Simulation summary

crystal	symmetry	system	method	remark	surface energy [J/m^2]	experimental value
Rh2Cu3Al5 intermetallic	Cm	(010) slab, 6.1-Å-thick slab	GGA-PBE	-	1.50	-
titanium vanadium silicide TiV4Si3	I4/mcm	(101) slab, 6.3-Å-thick slab	r²SCAN	doubtful: it includes the strain energy of another functional's geometry	2.21	-
titanium molybdenum nitride TiMoN2	P-3m1	(10-10) slab, 9.8-Å-thick slab	GGA-PBE	doubtful: it includes the strain energy of another functional's geometry	1.90	-
niobium phosphide	I41md	(110) slab, 7.1-Å-thick slab	GGA-PBE	-	2.18	-
nickel copper oxide NiCuO4	Imma	(110) slab, 7.9-Å-thick slab	r²SCAN	doubtful: it includes the strain energy of another functional's geometry	0.96	-
silver indium diselenide	P4/nmm	(100) slab, 3.9-Å-thick slab	MACE-MPA-0 (machine-learned potential)	-	0.05	-
wurtzite InP	P63mc	(11-20) surface, 4.1 Å film	CHGNet 0.3.0+D3(BJ) (machine-learned potential)	-	0.39	InP (F-43m): surface energy = 0.86 J/m² ((110) face, fracture surface energy)
Hf2CoAuSn2	R3m	(11-20) surface, 8.8 Å film	LDA	doubtful: it includes the strain energy of another functional's geometry	2.19	-
ZrTi2N3	I4/mmm	(110) surface, 4.4 Å film	GGA-PBE	-	1.28	-
chalcopyrite BeSnAs2	-	(110) slab, 7.9-Å-thick slab	GGA-PBEsol	-	0.84	-
tungsten iridium oxide WIrO4	Cmmm	(100) slab, 9.9-Å-thick slab	GGA-PBE	-	1.68	-
beta-LiPb	-	(110) slab, 9.9-Å-thick slab	PET-OMat-S (machine-learned potential)	-	0.39	-